oxygen vacancy near the SiO2/GaN(1-100) interface, 0.7 Å into the amorphous SiO2 from interface 1, total charge 0, reaction: the O vacancy + H2 → 2 H on its cations by RPBE (remark: one path at one site in one model; an end point may not be fully relaxed; more than one step, with one saddle converged; not checked against measurements) → transition-state energy relative to the isolated neutral site and gas-phase H2 2.24 eV
a regular Si-O bond near the interface of amorphous Al2O3 on amorphous SiO2, 0.4 Å into the amorphous Al2O3 from interface 1, total charge 0, reaction: Si-O + H2 → Si-H + H-O by r²SCAN (remark: one path at one site in one model; more than one step, with one saddle converged; not checked against measurements) → transition-state energy relative to the isolated neutral site and gas-phase H2 3.08 eV
regular Hf-O bond near the boundary between an amorphous HfO2 layer and its amorphous SiO2 underlayer (model 2), 0.9 Å into the amorphous HfO2 from interface 1, total charge 0, reaction: among the atoms of Hf-O + H2, a step that breaks Hf-O and H-H and forms Hf-O, Hf-H, Hf-O and O-H by r²SCAN (remark: one path at one site in one model; a more direct path may be much lower; may include a change elsewhere in the stack; not checked against measurements) → transition-state energy relative to the isolated neutral site and gas-phase H2 1.86 eV